Calculated properties

compound	space group	system	functional	remark	result
Pb6Sn2TeS3Se4	Cm	-	DFT (LDA)	doubtful: it includes the strain energy of another functional's geometry	ΔHf -0.6 eV/atom
In3GaAs4	Pmm2	Pb substituting for In (site 2 of 2), 1 in 12	PBEsol+D3(BJ)	doubtful: it includes the strain energy of another functional's geometry	substitutional energy 1.3 eV
tetragonal MgZr5Zn4	P4/mmm, No. 123	(101) surface plane, film 9.7 angstroms in thickness	hybrid DFT (HSE06)	-	calculated band gap Eg 0.0 eV
tetragonal Mn2Au9Ag	P4/mmm, No. 123	neutral vacant manganese site, cell size N_atoms = 24	PBEsol+DMFT	not the ground state	largest long-lived d-shell local moment in the paramagnetic state 4.124 μB; largest instantaneous d-shell magnetic moment 4.189 μB
monoclinic Cd2Zn3S5	Cm, No. 8	(010) surface plane, film 3.9 angstroms in thickness	HISS	-	calculated band gap Eg 4.0 eV
tetragonal CaSiN2	I-42d, No. 122	germanium-on-silicon substitution, 1 out of 16	DFT (r2SCAN)	-	substitutional energy 2.6 eV
rhombohedral Hf2V3Rh	R-3m, No. 166	yttrium-on-hafnium substitution, 1 out of 8	PET-OMat-S (machine-learned potential)	-	substitutional energy 1.2 eV
V5Ga2C3	R-3m	-	DFT (LDA)	-	DOS near EF (about ±0.4 eV) 0.569 states/eV per atom
monoclinic Sr2ZrPbO6	P2_1/c, No. 14	lanthanum-on-zirconium substitution, 1 out of 4	r²SCAN+rVV10	-	net μ_spin per cell 1 μB; largest single-site spin moment (m_max) 0.131 μB
tetragonal SrPtAs	I4_1md, No. 109	calcium-on-strontium substitution, 1 out of 10	DFT (r2SCAN)	-	lattice parameter a 4.298 angstrom; unit-cell parameter c 14.94 angstrom; average nearest-neighbor distance at the 12-coordinate dopant site 3.249 angstrom; change in cell volume per atom -0.822 %
monoclinic CaSc2Zn9	C2/m, No. 12	(100) surface plane, film 4.3 angstroms in thickness	HISS	doubtful: it includes the strain energy of another functional's geometry	surface energy per unit area 1.2 J/m^2
orthorhombic LaYCu4Si4	Cmmm, No. 65	-	rev-vdW-DF2	doubtful: it includes the strain energy of another functional's geometry	E_mix (ref. YCu2Si2 and LaCu2Si2, both I4/mmm) 9.390 meV/atom
tetragonal Mg5AgIn4	P4/mmm, No. 123	(110) surface plane, film 9.2 angstroms in thickness	HSEsol	doubtful: it includes the strain energy of another functional's geometry	surface energy per unit area 0.8 J/m^2
tetragonal Y2PoTe	P4/mmm, No. 123	-	optB86b-vdW	-	V/N 30 Å^3/atom
monoclinic CdHgSSe	Pm, No. 6	magnesium-on-cadmium substitution (site 1 of 2), 1 out of 8	HSE12s	-	calculated largest energy gap near the Fermi level 1.006 eV; calculated E_LUMO − E_HOMO 1.006 eV
tetragonal UFeAs2	P4/nmm, No. 129	-	DFT (LDA)	doubtful	largest single-site spin moment (m_max) 0.000 μB
monoclinic Nb2AsP	C2, No. 5	-	SG4	-	ΔHf -1.0 eV/atom
triclinic Ga5SiP2As3Sb	P1, No. 1	closely spaced dopants	hybrid DFT (HSE06)	doubtful: it includes the strain energy of another functional's geometry	pair interaction energy (negative = attractive) -0.121 eV
tetragonal WMo4Si3	I4/mcm, No. 140	(101) surface plane, film 6.6 angstroms in thickness	DFT (r2SCAN)	-	DOS near EF (about ±0.2 eV) 0.759 states/eV per atom
rhombohedral Ag6Cu	R-3, No. 148	neutral neon in an interstitial position, cell size N_atoms = 28	DFT (r2SCAN)	-	maximum change in position of a host atom 1.188 angstrom
orthorhombic Sc3InTi2Zn2N2	Fmmm, No. 69	-	BEEF-vdW	-	ΔHf -0.6 eV/atom
Zr2In	P63/mmc	(11-20) surface, 10.0 Å film	DFT-PBEsol	-	surface energy per unit area 1.6 J/m^2
tetragonal Ru3CoAl4	P4/mmm, No. 123	gallium-on-cobalt substitution, 1 out of 4	rVV10	doubtful: it includes the strain energy of another functional's geometry	substitutional energy 0.9 eV
rhombohedral Pd2AgCuIn	R3m, No. 160	(11-20) surface plane, film 4.3 angstroms in thickness	DFT-PBEsol	-	E_vac − EF 4.5 eV